Relaxed structures from a DFT study of the aqueous cleavage of the Si-N bond of Si(OH)3-NHSi(OH)3 (a cluster model of silicon nitride) by F⁻ with NH4⁺; 3 further explicit waters, its parts already together

They can include metastable forms and fragments. Learned potentials proposed many of the starting structures.

The reactants' complex (1 F, 17 H, 2 N, 9 O and 2 Si atoms, singlet), relaxed in B3LYP-D4 in a continuum of water:
31
pbc="F F F"
O -0.379 -1.377 -0.123
Si -1.321 -0.936 1.146
O -2.898 -1.095 0.726
O -1.055 -1.929 2.425
N -1.022 0.71 1.518
Si 0.179 1.805 0.969
O 1.72 1.35 1.291
O -0.112 3.193 1.797
O 0.102 2.006 -0.659
F 2.137 -1.034 0.258
N 1.811 0.283 -2.124
O 1.672 -2.159 2.636
O -2.096 1.434 -2.06
O -0.815 -0.894 -2.744
H 0.616 -1.326 -0.004
H -3.282 -1.984 0.699
H -0.094 -2.063 2.632
H -1.506 1.034 2.359
H 1.989 0.462 0.935
H 0.512 3.928 1.705
H -0.768 1.863 -1.126
H 1.314 1.103 -1.719
H 2.598 0.575 -2.71
H 1.121 -0.25 -2.677
H 2.134 -0.305 -1.324
H 2.054 -1.588 3.321
H 1.957 -1.755 1.778
H -2.852 1.21 -1.496
H -1.76 0.566 -2.394
H -0.735 -1.197 -1.805
H -1.221 -1.628 -3.229

The products' complex (1 F, 17 H, 2 N, 9 O and 2 Si atoms, singlet), relaxed in B3LYP-D4 in a continuum of water:
31
pbc="F F F"
O -2.452 -0.496 -0.007
Si -1.787 -1.752 0.786
O -0.454 -2.37 0.061
O -2.979 -2.884 0.743
N -1.304 -1.214 2.361
Si 0.331 1.828 0.772
O 1.86 2.184 0.242
O 0.591 0.733 1.956
O -0.679 1.381 -0.361
F -0.196 3.197 1.478
N 0.315 -0.442 -2.142
O -1.562 3.105 -2.219
O 1.963 -1.55 0.884
O 2.982 0.027 -1.185
H -1.838 0.293 -0.134
H 0.454 -2.094 0.375
H -2.797 -3.757 1.121
H -0.803 -1.892 2.94
H 1.969 2.973 -0.311
H -0.138 0.064 2.15
H -0.099 0.327 -1.543
H 0.013 -1.344 -1.749
H -2.042 -0.795 2.93
H 1.347 -0.374 -2.075
H 0.012 -0.36 -3.116
H -2.225 3.665 -1.79
H -1.25 2.487 -1.504
H 2.427 -1.147 0.116
H 1.68 -0.77 1.404
H 3.904 0.116 -1.468
H 2.756 0.862 -0.718

An intermediate (1 F, 17 H, 2 N, 9 O and 2 Si atoms, singlet), relaxed in B3LYP-D4 in a continuum of water:
31
pbc="F F F"
O 0.084 -2.796 2.437
Si 0.052 -1.763 1.147
O 1.245 -2.159 0.08
O -1.43 -2.085 0.528
N 0.259 -0.123 1.568
Si 1.282 1.19 1.039
O 2.419 1.861 2.087
O 1.038 1.959 -0.459
O 2.445 0.096 0.284
F 0.117 2.333 1.75
N -0.348 0.392 -2.371
O -2.609 0.036 -0.692
O 0.603 -2.281 -2.58
O -2.468 2.174 0.972
H 0.909 -2.841 2.942
H 1.877 -1.375 0.02
H -1.888 -1.345 0.057
H -0.471 0.204 2.201
H 3.286 1.442 1.993
H 0.468 2.739 -0.4
H 2.94 0.488 -0.449
H 0.27 0.968 -1.757
H 0.07 -0.551 -2.534
H -0.491 0.868 -3.267
H -1.261 0.276 -1.881
H -2.61 0.813 -0.071
H -3.52 -0.055 -1.01
H 1.422 -2.44 -3.073
H 0.86 -2.341 -1.628
H -3.01 2.069 1.769
H -1.542 2.246 1.3

An intermediate (1 F, 17 H, 2 N, 9 O and 2 Si atoms, singlet), relaxed in B3LYP-D4 in a continuum of water:
31
pbc="F F F"
O -0.751 -0.426 -0.68
Si -0.767 -1.102 0.758
O 0.348 -2.28 1.031
O -2.191 -1.737 1.236
N -0.261 0.213 1.9
Si 1.474 1.139 1.544
O 2.191 -0.357 1.803
O 1.064 2.127 2.824
O 0.982 1.521 -0.001
F 2.971 1.915 1.311
N 1.096 -1.112 -2.5
O 2.781 1.143 -2.031
O -4.413 -0.649 0.155
O -2.938 0.542 -1.795
H 0.263 0.939 -0.366
H 1.218 -1.9 1.279
H -3.03 -1.361 0.854
H -0.223 -0.137 2.864
H 3.154 -0.361 1.704
H 1.731 2.799 3.029
H 1.526 -2.016 -2.281
H 0.321 -0.895 -1.796
H -0.98 0.945 1.922
H 0.717 -1.147 -3.452
H 1.815 -0.358 -2.434
H 3.657 0.949 -1.664
H 2.219 1.369 -1.249
H -5.001 -1.307 -0.246
H -3.989 -0.177 -0.609
H -2.903 1.507 -1.721
H -2.08 0.213 -1.388
